Formula, Symmetry, System, Functional, Result, expt.
Ga4BiSb3S8, "R-3m, No. 166", -, PBEsol, mixing energy relative to GaBiS2 and GaSbS2 in the R-3m structure 1.644 meV atom⁻¹, -
GeTe (germanium telluride), "P4/m, No. 83", "(001) face, 9.9-Å-thick slab", vdW-DF3-opt2, CBM depth below vacuum 4.46 eV, "GeTe (R3m): electron affinity 4.2 eV (2e+20 carriers per cm³, from Al-Al2O3-GeTe junction, tunnelling)"
V2AlC MAX phase, P63/mmc, "Ge substituting for C, 1 in 8", OFR2, N(E) within ~0.4 eV of EF 0.623 states/eV per atom, -
Zr2Ti4MoN7, C2/m, -, PBEsol, bulk elastic modulus 287 GPa, -